DFT results

Within r2SCAN with semicore states, a Zn atom (bonded to 3 O at 1.87 to 1.94 Å) in low-density a-InGaZnO4 (ρ = 5.24 g/cm³) (pristine, quenched model 6) (remark: such values missed their lab check; a learned potential made the glass) is found to have a QCC C_Q for Zn-67 of 49.2 MHz.